crystal & symmetry & method & result \\
\hline
lithium chromium hydride LiCrH4 & No. 141 & r²SCAN & net magnetization 0.5 Bohr magnetons per atom \\
sodium actinium tungsten oxide NaAcW2O8 & No. 82 & r²SCAN & electron effective mass m* 2.50 m_0 \\